DFT results

## (101)-oriented SrZn2As2 surface in I4/mmm, 11.5 Å film
hybrid DFT (HSE06) results
computed smallest direct gap: 1.381 eV

## BaPtSnGe2 in I4mm, Ag_Pt, 1 in 5
MACE-MPA-0 (machine-learned potential) results
substitution energy: 1.36 eV